Computed values

formula; system; functional; remark; solute-induced increase in specific grain boundary resistance [fΩ m²]; areal resistance [fΩ m²]; ⟨R⟩, average electron reflection probability [%]; Landauer conductance per unit area [×10¹⁵ S/m²]
B at the Σ3 (111)[1-10] symmetric tilt grain boundary in bcc Mo; interstitial, 5.82 solute atoms per nm²; LAK + Landauer transport; the same calculation in r2SCAN missed its lab check on pure metals' clean boundaries; -0.024; 0.780; 47.6; 0.6097
Mo at the Σ5 (310)[001] symmetric tilt grain boundary in fcc Cu; substituting for Cu, 1.24 solute atoms per nm²; PBEsol + Landauer transport; "the same calculation in r2SCAN missed its lab check on pure metals' clean boundaries; what a magnetic solute adds depends strongly on the functional; the functionals differ on the solute's moment; may not be converged; its magnetic state is unsure"; 0.265; 0.416; 32.3; 0.7762
B at the (11-23)[1-100] symmetric tilt grain boundary in hcp Ru; interstitial, 3.63 solute atoms per nm²; r²SCAN + Landauer transport; "this method missed its lab check on pure metals' clean boundaries; may not be converged"; 0.033; 0.682; 54.3; 0.7963
F at the Σ5 [001] symmetric tilt grain boundary with (210) boundary plane in fcc Ir; substitutional solute on the Ir site, 6.05 atoms nm⁻²; PBEsol + Landauer transport; "the same calculation in r2SCAN missed its lab check on pure metals' clean boundaries; the solute changed the boundary's structure"; 0.305; 0.755; 60.9; 0.8067
interstitial F at the Σ5 (310)[001] symmetric tilt grain boundary in CsCl-type NiAl; 1.29 solute atoms per nm²; LAK + Landauer transport; the same calculation in r2SCAN missed its lab check on pure metals' clean boundaries; 0.099; 0.693; 40.9; 0.5899
Ta solute at the fcc Rh Σ5 (001) twist boundary; substitutional solute on the Rh site, 1.38 atoms nm⁻²; r²SCAN + Landauer transport; "this method missed its lab check on pure metals' clean boundaries; may not be converged"; 0.046; 0.444; 51.4; 1.157